Computed values

Ir(111), with a quarter layer of O in fcc hollows (2×2), surface Ir atom (bonded to 9 Ir, and to Co of the adsorbate; 1.2 Å below the adsorbate-free surface's top heavy atom; one of 2 alike) beside reacted dicobalt hexacarbonyl tert-butylacetylene (split into C10H10Co2O4 (on Ir), CO (on Ir and O) and CO2 (with O from the slab, with no bond to the surface)), coverage 0.98 per nm² by r2SCAN on r2SCAN+rVV10 geometries (remark: other products may be lower) -> ground-state Bader charge of Ir -0.04 e, Bader charge of Ir with the core hole (hole charge included) -0.20 e, range (max − min) of Ir 4f7/2 shifts over like atoms in the initial-state approximation 0.29 eV